Calculated properties

## alpha-cristobalite SiO2 (101) surface carrying 4.9 × 10¹⁴ single silanols/cm², band of the Si-O stretch of OH bonded to Si (mixed with the motion of the slab's own bonds; the higher in wavenumber of 2 such; one mode per cell) at the reacting site after the step O-SiH2I* + H2O → O-SiH2(OH)* + HI (earlier: SiH2I2 binds at O-H and loses I as HI), cell area 1.6 nm²
rev-vdW-DF2 results
remark: not checked against measurements; the product may have lower forms
out-of-plane IR intensity per cell: 110 km/mol

## triclinic HZO (P-1), Pb substitutional on Zr, ordered compound, μi set to the pure elements
r2SCAN with HSE06 band edges results
remark: not checked against measurements
defect formation energy with EF halfway between the VBM and CBM: 8.79 eV
ground-state defect charge for EF − EV = Eg/2: 0.00 e